{"formula": "NaFe4N4(110) surface", "sg": "No. 87", "xc": "GGA-PBEsol", "work function φ [eV]": 2.11}
{"formula": "Ti6Al2N", "sg": "I4/mmm", "case": "(101) surface", "xc": "r²SCAN", "work function φ [eV]": 4.22}
{"formula": "Fe4Ir(121) surface", "sg": "No. 87", "xc": "r²SCAN", "work function φ [eV]": 4.91}
{"formula": "Zr3Ta2N4", "sg": "P63/mmc", "case": "(10-13) surface", "xc": "GGA-PBEsol", "work function φ [eV]": 3.50}
{"formula": "Y2Rh2IrAuHg2(001) surface", "sg": "No. 47", "xc": "r2SCAN+rVV10", "work function φ [eV]": 4.58}
{"formula": "FeCo2Zn(311) surface", "sg": "No. 225", "xc": "r²SCAN", "work function φ [eV]": 4.21}
{"formula": "Mn2Fe2Co(10-10) surface", "sg": "No. 166", "xc": "r²SCAN", "work function φ [eV]": 4.01}
{"formula": "Zr2Fe2In(041) surface", "sg": "No. 65", "xc": "r²SCAN", "work function φ [eV]": 3.91}
{"formula": "Y3FeNi(20-1) surface", "sg": "No. 12", "xc": "r²SCAN", "work function φ [eV]": 2.83}
{"formula": "Ti2VGa(111) surface", "sg": "No. 123", "xc": "r²SCAN", "work function φ [eV]": 4.40}
{"formula": "Sc2GeTe(10-14) surface", "sg": "No. 166", "xc": "r²SCAN", "work function φ [eV]": 4.19}
{"formula": "TiCrMnC(001) surface", "sg": "No. 129", "xc": "r²SCAN", "work function φ [eV]": 3.80}
{"formula": "V4BeC4", "sg": "I4/m", "case": "(100) surface", "xc": "GGA-PBEsol", "work function φ [eV]": 4.34}
{"formula": "Zr3O(11-20) surface", "sg": "No. 193", "xc": "r²SCAN", "work function φ [eV]": 3.58}
{"formula": "Ti2NbSn", "sg": "P42/mmc", "case": "(111) surface", "xc": "r²SCAN", "work function φ [eV]": 3.85}
{"formula": "WFe2CoP2(120) surface", "sg": "No. 31", "xc": "r²SCAN", "work function φ [eV]": 4.62}
{"formula": "YTi4Mn2(100) surface", "sg": "No. 139", "xc": "r²SCAN", "work function φ [eV]": 3.45}
{"formula": "AgSbSe(100) surface", "sg": "No. 14", "xc": "r²SCAN", "work function φ [eV]": 4.28}
{"formula": "MnFe(110) surface", "sg": "No. 74", "xc": "r²SCAN", "work function φ [eV]": 4.00}
{"formula": "MgAu(114) surface", "sg": "No. 141", "xc": "r²SCAN", "work function φ [eV]": 4.00}
{"formula": "YCoSi2(110) surface", "sg": "No. 63", "case": "treated as non-magnetic", "xc": "r²SCAN", "work function φ [eV]": 3.26}
{"formula": "VRh(112) surface", "sg": "No. 141", "xc": "r²SCAN", "work function φ [eV]": 4.66}
{"formula": "Pa2ZnSi2", "sg": "P4/mbm", "case": "(110) surface", "xc": "r²SCAN", "work function φ [eV]": 3.72}
{"formula": "CaAgBi(101) surface", "sg": "No. 62", "xc": "r2SCAN+rVV10", "work function φ [eV]": 3.14}
{"formula": "NbMoFeRu3ZnSn(101) surface", "sg": "No. 129", "xc": "GGA-PBEsol", "work function φ [eV]": 4.47}
{"formula": "Zn11Sn3Ge4Sb2Te10", "sg": "I-4m2", "case": "(001) surface", "xc": "GGA-PBEsol", "work function φ [eV]": 4.29}
{"formula": "NbV2Mn6(107) surface", "sg": "No. 139", "xc": "r²SCAN", "work function φ [eV]": 4.28}
{"formula": "LuCr2Zn4(101) surface", "sg": "No. 139", "xc": "r²SCAN", "work function φ [eV]": 3.73}
{"formula": "Mn7Cu2Ga3(100) surface", "sg": "No. 71", "xc": "r²SCAN", "work function φ [eV]": 4.42}
{"formula": "Cr2GeN(021) surface", "sg": "No. 63", "xc": "r²SCAN", "work function φ [eV]": 4.09}
{"formula": "LiMn2Al", "sg": "F-43m", "case": "(110) surface", "xc": "r²SCAN", "work function φ [eV]": 4.20}
{"formula": "LuRu2Si2", "sg": "I4/mmm", "case": "(001) surface", "xc": "r²SCAN", "work function φ [eV]": 2.69}